Computed values

GaYTeO6 (P21) by r²SCAN → density 5.87 g/cm³, cohesive energy 5.05 eV/atom
YGa3O6 (P21/c) by r2SCAN+rVV10 → energy of formation -2.60 eV per atom
Co3Mn2 (R-3m) by r²SCAN → energy of formation -0.03 eV per atom
silver bismuthate (AgBiO3) (R-3) by r2SCAN+rVV10 → energy of formation -0.71 eV per atom
Cu2Rb3Cl9 (R-3c) by r²SCAN → density 3.13 g/cm³, energy above competing phases 24 meV/atom, cohesive energy 2.86 eV/atom
aluminum tantalate (AlTaO4) (I41/a) by GGA-PBEsol → net moment 0.00 μB per atom
AuPdZrYBa (Cmcm) by r²SCAN → density 6.58 g/cm³, energy above competing phases 129 meV/atom, cohesive energy 4.44 eV/atom, states at Fermi level 0.84 per eV per atom
Ga2FeTe4 (I-4) by r2SCAN+rVV10 → net moment 0.00 μB per atom
Nb6Mn6ZnGaSi4 (P-62m) by r²SCAN → volume 15.0 Å³ per atom
WAg4Te4 (P-1) by r2SCAN+rVV10 → energy of formation -0.06 eV per atom
Pt71Pd8Mg (P4/m), (100) facet by r²SCAN → surface energy 2.06 J/m²
Fe2MnMo3NH2 (Fd-3m), double counting: fixed, bands: r2scan, kelvin: 600 by r2SCAN+DMFT at 600 K with a fixed double counting → magnetic ions' share of the states at the poorer edge of the gap by DMFT, taken as 0 if there is no gap or a wide band sets it 0.00 %
Ti3Fe8O16 (I-42d) by r2SCAN+U → volume 11.4 Å³ per atom
MoAlO3 (P21/m) by r2SCAN+U → shear modulus 62 GPa, Young's modulus 160 GPa
BiMn2As (Pnma) by r²SCAN → largest atomic moment 3.95 μB, magnetisation 1.08 T, size of the spin polarisation at Fermi level 16 %, lead of parallel spins over the best other order 43 meV per magnetic atom
Y2SrF8 (C2/m) by r2SCAN+rVV10 → bulk modulus 95 GPa